{"formula": "vacant O site near the junction of GeO2 with the (111) surface of Ge", "case": "distance to interface 1 = 3.6 Å, in a-GeO2, Ge coordination number 2", "xc": "TASK", "remark": "one site in one model; one charge is only metastable; the same calculation in HSE06 missed its lab check", "transition level above valence band of Ge (0/-1) [eV]": 1.53, "transition level above valence band of Ge (0/-2) [eV]": 1.24, "transition level above valence band of Ge (-1/-2) [eV]": 0.96}